Computed values

Compound	Symmetry	Method	Enthalpy of formation [eV atom⁻¹]
monoclinic AlLa4O12Sc3	No. 14	r²SCAN	-3.75
NaZr2N3	P-3m1	HSE06	-1.48
Rb5AlO4	Pbca	r²SCAN	-1.79
rhombohedral Ni4O5Zn	No. 166	r²SCAN+U	-1.30
MgAl4Te7	Imm2	HSEsol	-0.60
triclinic Ag2GaInSeTe3	No. 1	r²SCAN	-0.39
trigonal Al2La8O51W14	No. 147	r²SCAN	-2.74
trigonal Cl9Er2Rb3	No. 164	r²SCAN+rVV10	-2.56
orthorhombic NbO12P4	No. 60	r²SCAN	-2.32
Ca2YSi5	Amm2	r²SCAN+rVV10	-0.54
tetragonal CrLu2O6	No. 134	r²SCAN	-2.96
monoclinic Ba3Ge2N6Sr2	No. 15	HSE06	-0.62
cubic B6Mg3Ni20	No. 225	r²SCAN	-0.29
triclinic Hg3Mg3Rb4Te8	No. 2	r²SCAN+rVV10	-0.88
monoclinic Sb3Se6Y	No. 14	r²SCAN	-0.74
trigonal BiCdI3Te	No. 156	r²SCAN	-0.57